Simulation summary

| compound | space group | theory | result |
|---|---|---|---|
| ScPdAgIn | F-43m | r2SCAN meta-GGA | unscreened Drude plasma frequency ħω_p 4.94 eV; position of the lowest plasmon resonance 11.65 eV; Q_LSP (−ε′/ε″) at 633 nm 0.60; percentage of solar radiation absorbed by an opaque slab 42 %; visible light transmission (VLT) through a 10 nm film 50 %; interband ε2 averaged over 800–2500 nm 29 |
| Ti3Nb3Ge2Si | P-62m | r2SCAN meta-GGA | avg. Bader charge (Ti) 1.15 e; avg. Bader charge (Nb) 0.59 e; avg. Bader charge (Ge) -1.63 e; avg. Bader charge (Si) -1.97 e |
| double perovskite Ba2CaIrO6 | - | HSE06 hybrid DFT | calculated lowest direct bandgap 1.85 eV |
| Ni6ZnP | R-3m | r2SCAN meta-GGA | 3d-projected electron count per Ni site in the occupied bands 8.9; DOS-weighted average of E − EF over occupied Ni 3d states -2.07 eV; 3d-projected electron count per Zn site in the occupied bands 10; DOS-weighted average of E − EF over occupied Zn 3d states -7.32 eV; 3p-projected electron count per P site in the occupied bands 3.8; DOS-weighted average of E − EF over occupied P 3p states -5.91 eV |
| As2O3 | P2_1 | r2SCAN with spin–orbit coupling | valence-band spin splitting 0.00 meV; energy separation of the spin-split conduction bands 43 meV |
| NiRhPt2 | P4/mmm | r2SCAN meta-GGA | N(EF) 1.17 per eV per atom |
| ZnC2O4·4H2O | P3_121 | r2SCAN+rVV10 | shear modulus 5.4 GPa; Young modulus 14.9 GPa; Poisson's ratio σ 0.38; theoretical density 2.11 g/cm³; modulus of hydrostatic compression 19.8 GPa; universal elastic anisotropy index 0.81 |
| La2Ru2B2C | C2/m | r2SCAN meta-GGA | nearest-neighbour bond length d(Ru–C) 1.90 Å; nearest-neighbour bond length d(Ru–B) 2.10 Å; nearest-neighbour bond length d(La–C) 2.69 Å |
| FeCo5Ga4 | P4/mmm | r2SCAN meta-GGA | avg. Bader charge (Fe) 0.34 e; avg. Bader charge (Co) -0.30 e; avg. Bader charge (Ga) 0.29 e |
| YbPtSn | P-62m | r2SCAN meta-GGA | spectral extent of optical hyperbolicity 0.00 eV; interband ε2 averaged over 800–2500 nm 31 |
| LaMg4 | Immm | r2SCAN meta-GGA | ε2 at 0.5 eV excluding the intraband (Drude) term 78; ε2 at 0.75 eV excluding the intraband (Drude) term 64; ε2 at 1 eV excluding the intraband (Drude) term 53; ε2 at 1.25 eV excluding the intraband (Drude) term 37; ε2 at 1.5 eV excluding the intraband (Drude) term 33; ε2 at 2 eV excluding the intraband (Drude) term 17 |
| Sr2Pd3Si5 | Ibam | r2SCAN meta-GGA | CIELAB lightness L* 76; redness (a*) 2; CIELAB b* 9; colour coordinate C* (CIELAB) 9 |
| BeSnN2 | I-42d | HSE06 hybrid DFT | calculated energy band gap 2.5 eV |
| Ba2Cr2Ti4O13 | C2/m | r2SCAN+U | calculated energy band gap 2.5 eV |
| Cs2OsBrCl5 | I4mm | r2SCAN+rVV10 shifted to the HSE06 gap | static index of refraction (electronic only) 1.94; clamped-ion dielectric permittivity ε(∞) 3.77; refractive index at 589 nm 1.99; long-wavelength Δn 0.064; birefringence Δn at 589 nm 0.365; absorption threshold for vertical transitions at α = 1 μm⁻¹ 1.66 eV |
| Ba3InTe2O9 | P-3m1 | r2SCAN meta-GGA | avg. Bader charge (Ba) 1.61 e; avg. Bader charge (In) 1.93 e; avg. Bader charge (Te) 2.56 e; avg. Bader charge (O) -1.32 e |